According to HSE, zirconium indium carbide (Zr₂InC) [R3̄m] (remark: doubtful: it includes the strain energy of another functional's geometry) has a formation energy of -0.84 eV per atom.

At the DFT-LDA level, LiPbNO [R3m] shows a formation energy of -0.61 eV per atom.

At the HSE level, copper rhodium germanide (Cu₃Rh₄Ge₂) [P3̄m1] shows a formation energy of -0.40 eV per atom.

At the MACE-MPA-0 (machine-learned potential) level, CuHg2BSe4 [I-4] shows a formation energy of -0.15 eV per atom.

At the r2SCAN+rVV10 level, BiSb₃Se₂Te₄ [Pm] (remark: doubtful: it includes the strain energy of another functional's geometry) shows a formation energy of -0.23 eV per atom.

According to HSE, strontium calcium cadmium oxide (SrCa₃Cd₂O₆) [C2] has a formation energy of -2.31 eV per atom.

At the LAK level, PbHg₃S₂Te₂ [Amm2] (remark: doubtful: it includes the strain energy of another functional's geometry) shows a formation energy of -0.11 eV per atom.

According to DFT-LDA, intermetallic MoNiRu [P6̄m2] has a formation energy of 0.15 eV per atom.

At the optB88-vdW level, CaAgGeSi₂ [I4mm] shows a formation energy of -0.11 eV per atom.

According to r²SCAN, Sn₃Mg₃S₅Te [P3m1] has a formation energy of -0.89 eV per atom.

According to DFT-LDA, Ag2SbAlTe4 [I-4] has a formation energy of -0.06 eV per atom.

At the GGA-PBEsol level, intermetallic NbPdPt [I4mm] shows a formation energy of -0.57 eV per atom.

At the HSE level, barium strontium platinum chloride (BaSrPtCl) [P2₁/m] shows a formation energy of -1.47 eV per atom.

At the r2SCAN+D3(BJ) level, BaInSi2Ge [Imm2] (remark: doubtful: it includes the strain energy of another functional's geometry) shows a formation energy of -0.14 eV per atom.

At the SOGGA level, YNbO4 [I41/amd] (remark: doubtful: it includes the strain energy of another functional's geometry) shows a formation energy of -3.10 eV per atom.

At the GGA-PBEsol level, lithium aluminum niobium oxide (LiAl₂NbO₆) [R3] shows a formation energy of -2.78 eV per atom.

At the SOGGA level, Mg7Sn [Fm-3m] shows a formation energy of -0.06 eV per atom.

According to BLYP, KTlPbI4 [Cm] has a formation energy of -1.01 eV per atom.

At the GGA-PBEsol level, Ag₂Al₂Se₃Te [C2] shows a formation energy of -0.49 eV per atom.

At the HSE level, cubic inverse perovskite Sr₃GeO shows a formation energy of -1.45 eV per atom.

According to r²SCAN, In3GaAl2Sb6 [Pmm2] has a formation energy of -0.23 eV per atom.

According to BLYP, intermetallic VNi [Pm3̄m] has a formation energy of -0.01 eV per atom.

At the r²SCAN level, BaYB₂O₆ [R3̄] shows a formation energy of -2.93 eV per atom.

At the r2SCAN-L level, ordered Hg₀.₂₅Zn₀.₇₅Te [Pmm2] (remark: doubtful: it includes the strain energy of another functional's geometry) shows a formation energy of -0.42 eV per atom.